Calculated properties

Q: What does PET-OMAD-S (machine-learned potential) give for dicobalt nitride (Co2N) (space group Pnnm) ((001) plane strained biaxially by +1.6%) (remark: without LO-TO splitting)?
A: The maximum zone-center phonon frequency (no LO-TO splitting) is 617 cm-1.

Task: estimate the TASK result for Ba3HfZrSnO9 (space group P3m1).
Answer: electron effective mass 0.90 mₑ